Crystal & Theory & Remark & Result \\
\hline
Si0.5Ge0.5/Si0.15625Ge0.84375 on Si0.5Ge0.5(001) & HSE06 + spin-orbit coupling & - & band offset CBM(Si0.15625Ge0.84375) − CBM(Si0.5Ge0.5) 0.188 eV; band offset VBM(Si0.5Ge0.5) − VBM(Si0.15625Ge0.84375) -0.361 eV; calculated energy gap of Si0.5Ge0.5 0.968 eV; calculated energy gap of Si0.15625Ge0.84375 0.794 eV \\
Hg0.3125Cd0.6875Se0.375Te0.625/CdMgTe (Cd content 31.25%) interface, coherently strained to (110)-oriented CdTe & HSE06 + spin-orbit coupling & - & band offset CBM(Cd0.3125Mg0.6875Te) − CBM(Hg0.3125Cd0.6875Se0.375Te0.625) 1.391 eV; band offset VBM(Hg0.3125Cd0.6875Se0.375Te0.625) − VBM(Cd0.3125Mg0.6875Te) 0.423 eV; calculated energy gap of Hg0.3125Cd0.6875Se0.375Te0.625 0.477 eV; calculated energy gap of Cd0.3125Mg0.6875Te 2.292 eV \\
Ba0.5Sr0.5HfO3/Ba0.5Pb0.5Zr0.5Sn0.5O3 interface, coherently strained to (001)-oriented Ba0.5Sr0.5HfO3 & a dielectric-dependent hybrid + spin-orbit coupling & this method failed a lab check: barrier for electrons & band offset CBM(Ba0.5Pb0.5Zr0.5Sn0.5O3) − CBM(Ba0.5Sr0.5HfO3) -0.770 eV \\
GaAsSb (Sb content 18.75%)/InAlAs (In content 31.25%) interface, coherently strained to (001)-oriented GaAs & HSE06 + spin-orbit coupling & - & band offset CBM(In0.3125Al0.6875As) − CBM(GaAs0.8125Sb0.1875) 0.207 eV; band offset VBM(GaAs0.8125Sb0.1875) − VBM(In0.3125Al0.6875As) 0.558 eV; calculated energy gap of GaAs0.8125Sb0.1875 0.989 eV; calculated energy gap of In0.3125Al0.6875As 1.754 eV \\
InP/In0.5625Al0.25Ga0.1875As interface, coherently strained to (001)-oriented InP & HSE06 + spin-orbit coupling & - & band offset CBM(In0.5625Al0.25Ga0.1875As) − CBM(InP) -0.080 eV; band offset VBM(InP) − VBM(In0.5625Al0.25Ga0.1875As) -0.323 eV; calculated energy gap of InP 1.384 eV; calculated energy gap of In0.5625Al0.25Ga0.1875As 0.981 eV \\
HgZnSe (Hg content 43.75%)/CdSTe (Te content 6.25%) interface, coherently strained to (001)-oriented InP & HSE06 + spin-orbit coupling & - & band offset CBM(CdS0.9375Te0.0625) − CBM(Hg0.4375Zn0.5625Se) 0.315 eV; band offset VBM(Hg0.4375Zn0.5625Se) − VBM(CdS0.9375Te0.0625) 0.488 eV; calculated energy gap of Hg0.4375Zn0.5625Se 0.986 eV; calculated energy gap of CdS0.9375Te0.0625 1.790 eV \\
SrZr0.5Ti0.5O3/LaScO3 interface, coherently strained to (001)-oriented SrZr0.5Ti0.5O3 & a dielectric-dependent hybrid + spin-orbit coupling & this method failed a lab check: barrier for electrons & band offset CBM(LaScO3) − CBM(SrZr0.5Ti0.5O3) 1.747 eV \\
GaAs/Ge0.96875Sn0.03125 on Ge(110) & HSE06 + spin-orbit coupling & this method failed a lab check: barrier for electrons & band offset CBM(Ge0.96875Sn0.03125) − CBM(GaAs) -0.076 eV \\
InAs/In0.5625Al0.4375As0.75Sb0.25 interface, coherently strained to (001)-oriented GaSb & HSE06 + spin-orbit coupling & - & band offset CBM(In0.5625Al0.4375As0.75Sb0.25) − CBM(InAs) 0.604 eV; band offset VBM(InAs) − VBM(In0.5625Al0.4375As0.75Sb0.25) -0.051 eV; calculated energy gap of InAs 0.263 eV; calculated energy gap of In0.5625Al0.4375As0.75Sb0.25 0.816 eV \\
AlAsSb (Sb content 31.25%)/GaPSb (Sb content 50%) interface, coherently strained to (001)-oriented InP & HSE06 + spin-orbit coupling & - & band offset CBM(GaP0.5Sb0.5) − CBM(AlAs0.6875Sb0.3125) -0.040 eV; band offset VBM(AlAs0.6875Sb0.3125) − VBM(GaP0.5Sb0.5) -0.416 eV; calculated energy gap of AlAs0.6875Sb0.3125 1.523 eV; calculated energy gap of GaP0.5Sb0.5 1.067 eV \\
In0.875Ga0.125As/GaAs0.0625Sb0.9375 on GaSb(001) & HSE06 + spin-orbit coupling & - & band offset CBM(GaAs0.0625Sb0.9375) − CBM(In0.875Ga0.125As) 0.780 eV; band offset VBM(In0.875Ga0.125As) − VBM(GaAs0.0625Sb0.9375) -0.498 eV; calculated energy gap of In0.875Ga0.125As 0.218 eV; calculated energy gap of GaAs0.0625Sb0.9375 0.500 eV \\
MgSSe (Se content 50%)/ZnMgSe (Zn content 93.75%) interface, coherently strained to (001)-oriented Zn0.8125Cd0.1875Se & HSE06 + spin-orbit coupling & - & band offset CBM(Zn0.9375Mg0.0625Se) − CBM(MgS0.5Se0.5) -0.497 eV; band offset VBM(MgS0.5Se0.5) − VBM(Zn0.9375Mg0.0625Se) -1.068 eV; calculated energy gap of MgS0.5Se0.5 3.855 eV; calculated energy gap of Zn0.9375Mg0.0625Se 2.290 eV \\
AlAsSb (Sb content 37.5%)/InGaAs (In content 18.75%) interface, coherently strained to (110)-oriented AlAs & HSE06 + spin-orbit coupling & - & band offset CBM(In0.1875Ga0.8125As) − CBM(AlAs0.625Sb0.375) -0.004 eV; band offset VBM(AlAs0.625Sb0.375) − VBM(In0.1875Ga0.8125As) 0.026 eV; calculated energy gap of AlAs0.625Sb0.375 1.025 eV; calculated energy gap of In0.1875Ga0.8125As 1.048 eV \\
Ba0.5Pb0.5SnO3/Ba0.5Ca0.5SnO3 interface, coherently strained to (001)-oriented Ba0.5Ca0.5SnO3 & a dielectric-dependent hybrid + spin-orbit coupling & this method failed a lab check: barrier for electrons & band offset CBM(Ba0.5Ca0.5SnO3) − CBM(Ba0.5Pb0.5SnO3) 0.210 eV \\
β-(Al0.75Ga0.25)2O3/β-(Al0.25Ga0.75)2O3 interface, coherently strained to (−201)-oriented β-(Al0.25Ga0.75)2O3 & a dielectric-dependent hybrid + spin-orbit coupling & - & band offset CBM(β-(Al0.25Ga0.75)2O3) − CBM(β-(Al0.75Ga0.25)2O3) -0.887 eV; calculated energy gap of β-(Al0.75Ga0.25)2O3 6.791 eV; calculated energy gap of β-(Al0.25Ga0.75)2O3 5.554 eV \\
Ba0.5Pb0.5HfO3/Ba0.5Pb0.5Sn0.75Ti0.25O3 on Ba0.5Pb0.5HfO3(001) & a dielectric-dependent hybrid + spin-orbit coupling & this method failed a lab check: barrier for electrons & band offset CBM(Ba0.5Pb0.5Sn0.75Ti0.25O3) − CBM(Ba0.5Pb0.5HfO3) -1.066 eV \\
GaSb/In0.1875Al0.5Ga0.3125As0.625Sb0.375 interface, coherently strained to (001)-oriented GaSb & HSE06 + spin-orbit coupling & - & band offset CBM(In0.1875Al0.5Ga0.3125As0.625Sb0.375) − CBM(GaSb) -0.105 eV; band offset VBM(GaSb) − VBM(In0.1875Al0.5Ga0.3125As0.625Sb0.375) 0.406 eV; calculated energy gap of GaSb 0.589 eV; calculated energy gap of In0.1875Al0.5Ga0.3125As0.625Sb0.375 0.891 eV \\
In0.8125Ga0.1875P/In0.8125Ga0.1875As0.625P0.375 on InP(001) & HSE06 + spin-orbit coupling & - & band offset CBM(In0.8125Ga0.1875As0.625P0.375) − CBM(In0.8125Ga0.1875P) -0.299 eV; band offset VBM(In0.8125Ga0.1875P) − VBM(In0.8125Ga0.1875As0.625P0.375) -0.274 eV; calculated energy gap of In0.8125Ga0.1875P 1.368 eV; calculated energy gap of In0.8125Ga0.1875As0.625P0.375 0.796 eV \\
β-(Al0.375Ga0.625)2O3/β-Al1.25In0.25Ga0.5O3 interface, coherently strained to (001)-oriented β-(Al0.375Ga0.625)2O3 & a dielectric-dependent hybrid + spin-orbit coupling & - & band offset CBM(β-Al1.25In0.25Ga0.5O3) − CBM(β-(Al0.375Ga0.625)2O3) -0.025 eV; calculated energy gap of β-(Al0.375Ga0.625)2O3 5.937 eV; calculated energy gap of β-Al1.25In0.25Ga0.5O3 6.040 eV \\
Hg0.375Mg0.625Se0.75Te0.25/Hg0.375Cd0.625S0.625Te0.375 interface, coherently strained to (001)-oriented CdS0.25Se0.75 & HSE06 + spin-orbit coupling & - & band offset CBM(Hg0.375Cd0.625S0.625Te0.375) − CBM(Hg0.375Mg0.625Se0.75Te0.25) -0.455 eV; band offset VBM(Hg0.375Mg0.625Se0.75Te0.25) − VBM(Hg0.375Cd0.625S0.625Te0.375) -0.215 eV; calculated energy gap of Hg0.375Mg0.625Se0.75Te0.25 1.406 eV; calculated energy gap of Hg0.375Cd0.625S0.625Te0.375 0.737 eV \\
ZnCdS (Zn content 81.25%)/ZnS interface, coherently strained to (110)-oriented Zn0.8125Cd0.1875S & HSE06 + spin-orbit coupling & - & band offset CBM(ZnS) − CBM(Zn0.8125Cd0.1875S) 0.180 eV; band offset VBM(Zn0.8125Cd0.1875S) − VBM(ZnS) -0.038 eV; calculated energy gap of Zn0.8125Cd0.1875S 3.035 eV; calculated energy gap of ZnS 3.177 eV \\
InPSb (Sb content 43.75%)/InAs interface, coherently strained to (001)-oriented GaSb & HSE06 + spin-orbit coupling & - & band offset CBM(InAs) − CBM(InP0.5625Sb0.4375) -0.472 eV; band offset VBM(InP0.5625Sb0.4375) − VBM(InAs) 0.222 eV; calculated energy gap of InP0.5625Sb0.4375 0.513 eV; calculated energy gap of InAs 0.263 eV \\
Zn0.375Cd0.625S0.4375Te0.5625/Hg0.625Cd0.375S0.6875Te0.3125 interface, coherently strained to (001)-oriented ZnTe & HSE06 + spin-orbit coupling & - & band offset CBM(Hg0.625Cd0.375S0.6875Te0.3125) − CBM(Zn0.375Cd0.625S0.4375Te0.5625) -1.033 eV; band offset VBM(Zn0.375Cd0.625S0.4375Te0.5625) − VBM(Hg0.625Cd0.375S0.6875Te0.3125) -0.014 eV; calculated energy gap of Zn0.375Cd0.625S0.4375Te0.5625 1.453 eV; calculated energy gap of Hg0.625Cd0.375S0.6875Te0.3125 0.406 eV \\
InGaN (In content 12.5%)/GaN interface, coherently strained to (10−10)-oriented GaN & HSE06 + spin-orbit coupling & - & band offset CBM(GaN) − CBM(In0.125Ga0.875N) 0.308 eV; calculated energy gap of In0.125Ga0.875N 2.769 eV; calculated energy gap of GaN 3.222 eV \\
MgSeTe (Te content 18.75%)/AlPSb (Sb content 87.5%) interface, coherently strained to (110)-oriented GaSb & HSE06 + spin-orbit coupling & this method failed a lab check: barrier for electrons & band offset CBM(AlP0.125Sb0.875) − CBM(MgSe0.8125Te0.1875) 0.322 eV \\
InAlAs (In content 81.25%)/InAs interface, coherently strained to (001)-oriented InAs & HSE06 + spin-orbit coupling & - & band offset CBM(InAs) − CBM(In0.8125Al0.1875As) -0.240 eV; band offset VBM(In0.8125Al0.1875As) − VBM(InAs) -0.049 eV; calculated energy gap of In0.8125Al0.1875As 0.589 eV; calculated energy gap of InAs 0.300 eV \\
Ge/Hg0.25Zn0.5Cd0.25S interface, coherently strained to (110)-oriented Ge & HSE06 + spin-orbit coupling & this method failed a lab check: barrier for electrons & band offset CBM(Hg0.25Zn0.5Cd0.25S) − CBM(Ge) -0.488 eV \\
CdS0.6875Se0.3125/MgS0.4375Se0.5625 on InP(001) & HSE06 + spin-orbit coupling & - & band offset CBM(MgS0.4375Se0.5625) − CBM(CdS0.6875Se0.3125) 1.340 eV; band offset VBM(CdS0.6875Se0.3125) − VBM(MgS0.4375Se0.5625) 0.603 eV; calculated energy gap of CdS0.6875Se0.3125 1.786 eV; calculated energy gap of MgS0.4375Se0.5625 3.729 eV \\
Al0.875Ga0.125As0.625P0.375/AlAs on GaAs(001) & HSE06 + spin-orbit coupling & - & band offset CBM(AlAs) − CBM(Al0.875Ga0.125As0.625P0.375) 0.105 eV; band offset VBM(Al0.875Ga0.125As0.625P0.375) − VBM(AlAs) -0.053 eV; calculated energy gap of Al0.875Ga0.125As0.625P0.375 1.920 eV; calculated energy gap of AlAs 1.971 eV \\
GaAsP (P content 56.25%)/In0.625Al0.375As0.125P0.875 interface, coherently strained to (001)-oriented GaAs & HSE06 + spin-orbit coupling & - & band offset CBM(In0.625Al0.375As0.125P0.875) − CBM(GaAs0.4375P0.5625) 0.005 eV; band offset VBM(GaAs0.4375P0.5625) − VBM(In0.625Al0.375As0.125P0.875) 0.361 eV; calculated energy gap of GaAs0.4375P0.5625 1.711 eV; calculated energy gap of In0.625Al0.375As0.125P0.875 2.076 eV \\
SrHfO3/SrZrO3 on SrHfO3(001) & a dielectric-dependent hybrid + spin-orbit coupling & this method failed a lab check: barrier for electrons & band offset CBM(SrZrO3) − CBM(SrHfO3) -0.536 eV \\
InP0.125Sb0.875/In0.875Ga0.125Sb on In0.875Ga0.125Sb(001) & HSE06 + spin-orbit coupling & a layer has next to no gap & band offset CBM(In0.875Ga0.125Sb) − CBM(InP0.125Sb0.875) 0.053 eV; band offset VBM(InP0.125Sb0.875) − VBM(In0.875Ga0.125Sb) -0.039 eV; calculated energy gap of InP0.125Sb0.875 0.038 eV; calculated energy gap of In0.875Ga0.125Sb 0.051 eV \\